crystal & symmetry & case & theory & remark & result \\
\hline
Cs$_2$RbGe$_2$Br$_7$ & C2/m & $\mathrm{Ba_{Rb}}$, chemical potential limit: equilibrium with host decomposition phases & r2SCAN+rVV10 with HSE06 band edges & - & defect formation energy of the +1 charge state for E$_F$ at the valence band edge 0.51 eV; defect formation energy of the 0 charge state for E$_F$ at the valence band edge 2.27 eV \\
LaY$_7$O$_{12}$ & C2/c & $\mathrm{Y_{i}}$, growth conditions giving the lowest defect formation energy & r2SCAN with HSE06 band edges & further charges may be stable & defect formation energy of the -3 charge state for E$_F$ at the valence band edge 20.26 eV \\
diopside (CaMgSi2O6) & C2/c & Si vacancy, in the growth that favours it most & r2SCAN with HSE06 band edges & - & defect formation energy of the +2 charge state for E$_F$ at the valence band edge 2.57 eV; defect formation energy of the +1 charge state for E$_F$ at the valence band edge 3.33 eV; defect formation energy of the 0 charge state for E$_F$ at the valence band edge 5.21 eV; defect formation energy of the -1 charge state for E$_F$ at the valence band edge 7.65 eV; defect formation energy of the -2 charge state for E$_F$ at the valence band edge 11.58 eV; defect formation energy of the -3 charge state for E$_F$ at the valence band edge 15.56 eV \\
stannite copper cadmium tin sulfide & I-42m & $\mathrm{Mg_{Cu}}$, growth conditions giving the lowest defect formation energy & r2SCAN with HSE06 band edges & - & defect formation energy of the +1 charge state for E$_F$ at the valence band edge -0.17 eV; defect formation energy of the 0 charge state for E$_F$ at the valence band edge 0.89 eV \\
Zn$_2$GeSiN$_4$ & P2$_1$ & $\mathrm{Li_{Zn}}$, lattice site 2a (0.08 0 0.37), host decomposition products as atomic reservoirs & r2SCAN with HSE06 band edges & further charges may be stable & defect formation energy of the 0 charge state for E$_F$ at the valence band edge 2.10 eV; defect formation energy of the -1 charge state for E$_F$ at the valence band edge 2.84 eV \\
GaAlP2 & P-4m2 & C on P's site, in the growth that favours it most & r2SCAN with HSE06 band edges & - & defect formation energy of the 0 charge state for E$_F$ at the valence band edge 2.35 eV; defect formation energy of the -1 charge state for E$_F$ at the valence band edge 2.41 eV \\
Cu2MgSnS4 & I-42m & V on Sn's site, in the growth that favours it most & r2SCAN with HSE06 band edges & - & defect formation energy of the +1 charge state for E$_F$ at the valence band edge 0.51 eV; defect formation energy of the 0 charge state for E$_F$ at the valence band edge 1.00 eV; defect formation energy of the -1 charge state for E$_F$ at the valence band edge 2.15 eV \\
AgZnVO$_4$ & I-4 & $\mathrm{Zn_{V}}$, chemical potential limit: equilibrium with host decomposition phases & r2SCAN with HSE06 band edges & further charges may be stable & defect formation energy of the 0 charge state for E$_F$ at the valence band edge 3.79 eV; defect formation energy of the -1 charge state for E$_F$ at the valence band edge 5.45 eV; defect formation energy of the -2 charge state for E$_F$ at the valence band edge 7.74 eV; defect formation energy of the -3 charge state for E$_F$ at the valence band edge 10.94 eV \\